First-principles data

a-Al2O3 with a surface OH coverage of 7.2 per nm², reaction Ru(dmbd)(CO)3 → Ru(dmbd)(CO)2* + CO (Ru(dmbd)(CO)3 = tricarbonyl(2,3-dimethylbutadiene)ruthenium), 1.11 nm² cell; HSE06-D3(BJ)//r²SCAN+rVV10 (remark: r2SCAN+rVV10 missed its lab check on barriers; one patch of a glass that a learned potential made; the slab has a lower form); E_a from the adsorbed state: 1.63 eV; saddle-point energy relative to the isolated reactants: 0.59 eV
rutile TiO2 (space group P4_2/mnm, tetragonal), molybdenum substituting for titanium, with the pure elements as reservoirs; r²SCAN with HSE06 band edges (remark: not checked against measurements); formation energy with the Fermi level at midgap: 2.69 eV; stable charge state q at midgap E_F: 2 e